(101)-oriented alpha-cristobalite SiO₂ with 4.9 Q3 Si-OH surface sites per nm², band of the bend of OH bonded to Si (2 modes per cell) at the reacting site after the step Hf-O-H* + GaMe3 → Hf-O-GaMe2* + CH4 (earlier: HfCl4 binds at O-H and loses Cl as HCl, then H2O replaces the grafted group's Cl with OH, releasing HCl (three times)), 1.6 nm² per periodic cell | r²SCAN+rVV10 (remark: such values missed their lab check in r2SCAN+rVV10; the product may have lower forms) | lower end of the band's harmonic frequency range 1021 1/cm | ν̃_harm of the band's highest-wavenumber component 1054 1/cm | harmonic frequency (E ⊥ surface) 1054 1/cm | harmonic wavenumber for an electric field parallel to the surface 1024 1/cm